Calculations on MgZn3O4 (space group Cc) with LDA (remark: doubtful: it includes the strain energy of another functional's geometry) yield a formation energy of -2.00 eV/atom.